Calculated properties

Within r2SCAN+rVV10, the etch step CH3F(g) → CH3 (on 1 O) + F (on 2 Zr) (CH3F breaking its C-F bond) on adsorbate-free monoclinic ZrO$_{2}$(001) (computational cell spanning 1.07 nm² in the surface plane) (remark: the surface is metastable, as it has a lower form) is found to have a fluorine–carbon separation in the transition state for the bond that breaks of 2.01 Å and a lower bound for the imaginary wavenumber at the transition state of 529 1/cm.
Within r2SCAN+rVV10, the etch step CF4(g) → CF2 (on 1 O) + 2 F (each on 1 Al), with the surface's O-Al formed, and O-Al parted (CF4 breaking its C-F bond) on bare (0001) face of alpha-phase Al$_{2}$O$_{3}$ (simulation cell with a 1.37 nm² cross-section parallel to the surface) is found to have a fluorine-carbon distance in the transition-state geometry, for the bond that breaks of 2.37 Å and a lower bound on the imaginary-mode wavenumber of the transition state of 174 1/cm.
The etch step CH3F(g) → CH3 (on 1 Mo) + F (on 1 Mo) (CH3F breaking its C-F bond) on Mo$_{2}$N(001) (β phase, bare surface) (simulation cell with a 1.44 nm² cross-section parallel to the surface) was studied in r2SCAN+rVV10 (remark: its electronic state is in doubt; r2SCAN+rVV10's magnetism here may be an artefact; the surface is metastable, as it has a lower form), where its fluorine-carbon distance in the transition-state geometry, for the bond that breaks equals 1.85 Å and its lower bound on the imaginary-mode wavenumber of the transition state equals 650 1/cm.
Within r2SCAN+rVV10, the etch step CHF3(g) → CHF2 (on 1 As) + F (on 1 Ga) (CHF3 breaking its C-F bond) on bare In0.5Ga0.5As(110) (1.46 nm² cell) (remark: the alloy is an ordered stand-in) is found to have a fluorine–carbon separation in the transition state for the bond that breaks of 1.95 Å and a lower bound for the imaginary wavenumber at the transition state of 525 1/cm.